Computed values

Within r2SCAN ΔSCF, an O atom (bonded to 3 Al at 1.84 to 2.27 Å and 1 Pt at 2.12 Å; 2.5 Å into the amorphous Al2O3 from the electrode's outer plane) in a stack of amorphous Al₂O₃ film between (111)-oriented platinum electrodes (remark: atoms' shifts narrowly missed their lab check; one small model of the interface; the shift's zero is unsure by a few tenths of an eV) is found to have a ΔE_B(O 1s) relative to the a-Al₂O₃ average taken 3–5.5 Å from the metal electrode of -1.07 eV.

Within r2SCAN ΔSCF, an O atom (neighbours Ga at 1.86 Å (which has 4 O), Ga at 1.89 Å (5 O), In at 2.13 Å (4 O); 3.47 Å from the defect) at interstitial H (charge -1; as H on metal; nearest metals Ga at 1.6 Å, In at 1.9 Å, Ga at 2.9 Å, Ga at 3.3 Å and In at 3.6 Å) in non-crystalline In-Ga oxide of metal composition In:Ga = 1:2 (remark: not checked against measurements; a learned potential made the glass; usually not the lowest form at this charge; without the cell's charged background, about 0.2 eV higher per unit of positive charge) is found to have an O 1s core-level binding energy shift relative to the O average in the defect-free film of 0.32 eV.

Within RPBE ΔSCF on r2SCAN+rVV10 geometries, an O atom (bonded to 2 O, and to Ti of the surface) of intact adsorbed O3 on NH-terminated TiN(111) (1 ML of NH on the sites of the next N layer) (surface coverage 1.08 nm⁻²) (remark: not checked against measurements; an idealized termination; at best metastable, as a reacted form is lower; a bond of the surface opens) is found to have a core-level O 1s binding-energy shift (relative to O bonded to 2 O in gaseous O3, after adding the adsorbate-free surface's work function) of -10.68 eV.

An O atom (bonded to 2 Si at 1.64 Å with an angle of 123°; 5.3 Å from the defect's centre; 3.8 Å into the amorphous SiO2 from the interface) at interstitial H (charge +1; at the interface) in a stack of nitrided SiO₂ film on a 4H-SiC(112̄0) substrate was studied in r2SCAN ΔSCF on HSE06 geometries (remark: atoms' shifts narrowly missed their lab check; one small model of the interface), where its O 1s core-electron binding energy shift (ΔCEBE), zeroed at the interior average of the amorphous SiO₂ film without the defect equals 0.46 eV.

Within r2SCAN ΔSCF on HSE06 geometries, an O atom (bonded to 1 Si at 1.69 Å and 2 Al at 1.85 to 1.94 Å; 4.7 Å from the defect's centre; 0.8 Å into the amorphous Al2O3 from the interface) at an O vacancy (charge +1; spin moment 1 μB; 2.6 Å into the amorphous Al2O3 from the interface) in a stack of Al₂O₃ on SiO₂ (both amorphous) (remark: atoms' shifts narrowly missed their lab check; one small model of the interface; the mean of any spin-split line) is found to have a ΔBE (O 1s, same atom, with defect minus without) of 2.26 eV.

An O atom (of a hydroxyl; neighbours Zn at 2.00 Å (which has 5 O), Zn at 2.03 Å (4 O), Zn at 2.04 Å (3 O); H at 0.996 Å; 1.0 Å from the defect) at interstitial H (charge -1; as a hydroxyl; nearest metals Zn at 2.2 Å, Ga at 2.5 Å, Zn at 2.5 Å, Zn at 2.7 Å and Ga at 3.0 Å) in amorphous Ga-Zn oxide (Ga:Zn = 1:1) was studied in r2SCAN ΔSCF (remark: a learned potential made the glass; metals trap two of the electrons; without the cell's charged background, about 0.2 eV higher per unit of positive charge), where its O 1s core-level binding energy shift relative to the O average in the defect-free film equals 0.04 eV.

Within PBEsol ΔSCF on HSE06 geometries, an O atom (bonded to 3 Hf at 2.05 to 2.08 Å; 1.4 Å from the defect's centre; 2.6 Å into the amorphous HfO2 from the SiO2/HfO2 interface nearest the channel's upper face) at an O vacancy (charge 0; 1.6 Å into the amorphous HfO2 from the SiO2/HfO2 interface nearest the channel's upper face) in a stack of HfO₂/SiO₂/(001) Si heterostructure (remark: atoms' shifts narrowly missed their lab check; one small model of the interface; atoms move off their sites; the defect has rebonded away from its first site; a final state kept from drawing electrons into an empty level; includes this model's interface dipole) is found to have an O 1s core-level shift relative to the mean binding energy inside the defect-free amorphous SiO₂ on the channel's upper face of -1.24 eV, an O 1s initial-state shift relative to the mean line in the amorphous SiO₂ atop the channel, without the defect of 0.06 eV and a final-state effect on the O 1s core-level shift relative to the mean O 1s line of pristine amorphous SiO₂ on the channel's upper face of -1.30 eV.

An O atom (neighbours Ga at 1.91 Å (which has 4 O), Ga at 2.03 Å (5 O), In at 2.31 Å (6 O), In at 2.34 Å (5 O); 2.53 Å from the defect) at an O vacancy holding one H (charge +1; as H on metal; the missing O was bonded to 3 In and 1 Ga; nearest metals In at 2.0 Å, In at 2.1 Å, Ga at 2.1 Å, In at 2.7 Å and Ga at 3.7 Å) in non-crystalline In-Ga oxide of metal composition In:Ga = 3:1 was studied in r2SCAN ΔSCF (remark: not checked against measurements; a learned potential made the glass; without the cell's charged background, about 0.2 eV higher per unit of positive charge), where its O 1s core-level binding energy shift relative to the O average in the defect-free film equals 0.52 eV.

Within PBEsol ΔSCF on r2SCAN+rVV10 geometries, an O atom (bonded to S and Zn of the surface; O-surface S 1.65 Å, O-surface Zn 1.99 Å) of reacted O3 (split into 3 × O (on S and Zn)) on bare zinc-blende ZnS(110) (surface coverage 0.82 nm⁻²) (remark: not checked against measurements; other products may be lower) is found to have an O 1s core-electron binding energy shift (ΔCEBE) relative to O bound to O in an isolated O₃ molecule of -5.19 eV.

An O atom (bonded to 3 Hf at 2.05 to 2.11 Å; 2.5 Å from the defect's centre; 2.1 Å into the amorphous HfO2 from the interface) at an O vacancy with added H (charge -1; 1.6 Å into the amorphous HfO2 from the interface) in a stack of amorphous HfO2 on amorphous SiO2 was studied in HSE06 ΔSCF (remark: atoms' shifts narrowly missed their lab check; one small model of the interface; includes a wider rearrangement of the stack; atoms move off their sites), where its O 1s core-electron binding energy shift (ΔCEBE), zeroed at the interior average of the amorphous HfO₂ film without the defect equals -0.35 eV.

Within r2SCAN ΔSCF, an aluminum vacancy next to hafnium on the aluminum site in rhombohedral LaAlO₃ (space group R3̄c, No. 167) (charge -2, atom: O with 1 Hf at 1.96 Å and 4 La at 2.36 to 2.96 Å, 1.9 Å from the defect) (remark: such values missed their lab check) is found to have a ΔBE(O 1s) vs. defect-free bulk of -0.81 eV, an initial-state contribution to the O 1s core-level shift relative to the perfect crystal of -0.43 eV and a final-state relaxation contribution to the O 1s BE shift from the perfect-lattice value of -0.38 eV.

Within RPBE ΔSCF on r2SCAN+rVV10 geometries, an O atom (bonded to C, and to Ir of the surface) of intact adsorbed EtCOOH on 0.25 ML O(fcc)/Ir(111)-(2×2) (surface coverage 0.98 nm⁻²) (remark: not checked against measurements; at best metastable, as a reacted form is lower) is found to have a core-level O 1s binding-energy shift (relative to O bonded to C in gaseous EtCOOH, after adding the adsorbate-free surface's work function) of -0.51 eV.

An O atom (neighbours Zn at 1.90 Å (which has 4 O), Zn at 1.96 Å (4 O), Zn at 2.03 Å (3 O), Zn at 2.20 Å (4 O); 2.67 Å from the defect) at an O vacancy with one H 2.8 Å away (charge -1; as H on metal; the missing O was bonded to 3 Ga; the metals nearest to the vacant site are Ga at 1.5 Å, Ga at 1.6 Å, Ga at 2.5 Å, Zn at 3.3 Å and Zn at 3.7 Å) in non-crystalline Ga-Zn oxide of metal composition Ga:Zn = 1:2 was studied in HSE06 ΔSCF on r2SCAN geometries (remark: not checked against measurements; a learned potential made the glass; metals trap two of the electrons, and in HSE06 such forms are almost never as stable as charge +1; without the cell's charged background, about 0.2 eV higher per unit of positive charge), where its O 1s core-level binding energy shift relative to the O average in the defect-free film equals -0.52 eV.

Within r2SCAN ΔSCF, a hydrogen interstitial next to niobium on the zirconium site in monoclinic ZrO₂ (space group P2₁/c, No. 14) (charge 0, atom: O with 1 Nb at 1.96 Å and 2 Zr at 2.11 to 2.22 Å, 2.0 Å from the defect) (remark: such values missed their lab check) is found to have an O 1s core-level shift relative to the same site in the perfect crystal of 0.29 eV, an O 1s BE shift referenced to the mean over O sites in the pristine host of 0.07 eV, an O 1s BE shift due to initial-state effects, relative to the same lattice site in the pristine bulk of 0.46 eV and a final-state contribution to the O 1s core-level shift relative to the same site in the perfect crystal of -0.17 eV.

Zinc on the copper site next to sodium on the copper site in cuprite Cu₂O (charge +1, atom: O with 1 Zn at 1.83 Å, 2 Cu at 1.83 Å and 1 Na at 2.12 Å, 1.8 Å from the defect) was studied in PBEsol ΔSCF on r2SCAN geometries (remark: such values missed their lab check), where its ΔBE(O 1s) vs. defect-free bulk equals -0.02 eV.

Within HSE06 ΔSCF on r2SCAN geometries, an O atom (of a hydroxyl; neighbours Zn at 1.98 Å (which has 3 O), Zn at 2.00 Å (4 O); H at 0.977 Å; 0.98 Å from the defect) at interstitial H (charge -1; as a hydroxyl; nearest metals Zn at 2.2 Å, Zn at 2.5 Å, Ga at 2.5 Å, Ga at 2.7 Å and Ga at 2.7 Å) in non-crystalline Ga-Zn oxide of metal composition Ga:Zn = 2:1 (remark: a learned potential made the glass; the structure isn't a minimum in HSE06; metals trap two of the electrons; includes a lasting rearrangement of the glass; without the cell's charged background, about 0.2 eV higher per unit of positive charge) is found to have an O 1s core-level binding energy shift relative to the O average in the defect-free film of 0.29 eV.

An O atom (bonded to 3 Al at 1.76 to 1.83 Å; 2.5 Å from the defect's centre; 3.8 Å into the amorphous Al2O3 from the other interface) at an O vacancy (charge +2; 5.1 Å into the amorphous Al2O3 from the interface) in a stack of HfO₂ on Al₂O₃ (both amorphous) was studied in HSE06 ΔSCF (remark: atoms' shifts narrowly missed their lab check; one small model of the interface; includes a wider rearrangement of the stack), where its O 1s core-electron binding energy shift (ΔCEBE), zeroed at the interior average of the amorphous Al₂O₃ film without the defect equals 0.51 eV.

An O atom (of a hydroxyl; neighbours Zn at 2.01 Å (which has 4 O), In at 2.21 Å (6 O), In at 2.22 Å (6 O); H at 0.984 Å; 0.98 Å from the defect) at interstitial H (charge +1; as a hydroxyl; nearest metals Zn at 2.4 Å, Ga at 2.5 Å, In at 2.7 Å, In at 2.7 Å and In at 3.0 Å) in In-Ga-Zn oxide (amorphous, 5:1:6 metal atomic ratio) was studied in LAK ΔSCF on r2SCAN geometries (remark: a learned potential made the glass; includes a lasting rearrangement of the glass; without the cell's charged background, about 0.2 eV higher per unit of positive charge), where its O 1s core-level binding energy shift relative to the O average in the defect-free film equals 1.99 eV.

An O atom (bonded to 1 Al at 1.76 Å and 2 Zn at 1.91 to 1.95 Å; bonded to the added Al; 5.5 Å into the amorphous InGaZnO4 from the other interface) at Al on Ga's site with added H (charge +1; 6.3 Å into the amorphous InGaZnO4 from the interface) in a stack of amorphous InGaZnO₄ capped with amorphous SiO₂ (model no. 2) was studied in r2SCAN ΔSCF on HSE06 geometries (remark: atoms' shifts narrowly missed their lab check; one small model of the interface; includes a wider rearrangement of the stack), where its O 1s core-electron binding energy shift (ΔCEBE), zeroed at the interior average of the amorphous InGaZnO₄ film without the defect equals 0.29 eV.

An O atom (bonded to 3 Al at 1.84 to 1.95 Å; 2.7 Å from the defect's centre; 3.2 Å into the amorphous Al2O3 from the interface at the Ga face (0001) of GaN) at an O vacancy (charge +2; 1.1 Å into the amorphous Al2O3 from the interface at the Ga face (0001) of GaN) in a stack of Al2O3 on GaN(0001) was studied in r2SCAN ΔSCF on HSE06 geometries (remark: atoms' shifts narrowly missed their lab check; one small model of the interface; the glass has partly ordered; includes a wider rearrangement of the stack), where its ΔBE (O 1s, same atom, with defect minus without) equals 0.71 eV.

Within r2SCAN ΔSCF on HSE06 geometries, an O atom (bonded to 2 Al at 1.82 to 1.91 Å and 1 Ga at 1.95 Å; 3.6 Å from the defect's centre; 1.2 Å into the amorphous Al2O3 from the interface) at a Ga dangling bond (backed by two As and one O) with added Cl (charge 0; 0.2 Å into the GaAs from the interface) in a stack of Al2O3 on Ga-terminated GaAs(001) (remark: atoms' shifts narrowly missed their lab check; one small model of the interface) is found to have a ΔBE (O 1s, same atom, with defect minus without) of -0.25 eV.

An O atom (in C2H3O2, which has no bond to the surface; bonded to C; accepting 2 H bonds from N; one of 2 alike) of reacted acetic acid (split into C2H3O2 (with no bond to the surface) and H (on N)) on GaN(0001) with its top Ga layer fully capped by NH₂ and NH₃ in a 3:1 ratio (surface coverage 0.95 nm⁻²) was studied in r2SCAN ΔSCF on r2SCAN+rVV10 geometries (remark: not checked against measurements; the slab has an unscreened polarization field; other products may be lower), where its O 1s core-level shift (CLS) from the line of O bound to C in gas-phase AcOH equals -3.45 eV, its initial-state component of the O 1s binding energy shift with respect to O bound to C in gaseous AcOH equals -1.74 eV and its screening contribution to the O 1s binding energy shift with respect to O bound to C in gaseous AcOH equals -1.71 eV.

Palladium on the germanium site in rutile GeO₂ (charge 0, atom: O with 2 Ge at 1.86 to 1.89 Å and 1 Pd at 1.96 Å, 2.0 Å from the defect) was studied in r2SCAN ΔSCF (remark: such values missed their lab check), where its ΔBE(O 1s) vs. defect-free bulk equals -0.20 eV, its initial-state contribution to the O 1s core-level shift relative to the perfect crystal equals 0.19 eV and its final-state relaxation contribution to the O 1s BE shift from the perfect-lattice value equals -0.39 eV.

Within HSE06 ΔSCF on r2SCAN geometries, an O atom (of a hydroxyl; neighbours Zn at 2.01 Å (which has 4 O), Zn at 2.02 Å (4 O), Zn at 2.03 Å (3 O); H at 0.987 Å; 0.99 Å from the defect) at interstitial H (charge -1; as a hydroxyl; nearest metals Zn at 2.4 Å, Zn at 2.4 Å, Zn at 2.5 Å, Zn at 2.8 Å and In at 2.9 Å) in amorphous In-Ga-Zn oxide (In:Ga:Zn = 1:1:2) (remark: a learned potential made the glass; it may ionize in a larger cell; metals trap two of the electrons, and in HSE06 such forms are almost never as stable as charge +1; includes a lasting rearrangement of the glass; without the cell's charged background, about 0.2 eV higher per unit of positive charge) is found to have an O 1s core-level binding energy shift relative to the O average in the defect-free film of 1.55 eV.